According to DFT (r2SCAN), monoclinic Tb₂Te₄O₁₁ in C2/c has a shortest Te–O bond length of 1.84 Å and a shortest Tb–O bond length of 2.27 Å.

According to hybrid DFT (HSE06), triclinic As₂Te₂S in P-1 has a calculated direct gap E_g^dir of 0.94 eV, a calculated E_gap with SO coupling of 0.75 eV and a calculated SOC-corrected minimum direct gap of 0.91 eV.